DFT results

| compound | space group | case | method | remark | isotropic ⁶⁹Ga hyperfine coupling a [MHz] | axial ⁶⁹Ga hyperfine coupling b (A∥ = a + 2b) [MHz] |
|---|---|---|---|---|---|---|
| wurtzite GaN | No. 186 | substitutional Mn impurity at the Ga site paired with a substitutional Be impurity at the Ga site, charge -1, spin 2, about Cs symmetry, nucleus: Ga with 4 N at 1.93 to 1.97 Å, 3.13 Å from the atom with the most spin, mean of 2 alike | PBEsol on HSE06 geometries | the isotropic part lacks core polarization | 20.4 | 1.16 |